Simulation summary

PBEsol run on As₄Ca₃Cd₂Cu₂ (#164), (112̄0) biaxial strain, ε = -2.25% (remark: doubtful: the gap is so narrow that the bands may be crossed or inverted) finished: theoretical smallest direct gap = 0.271 eV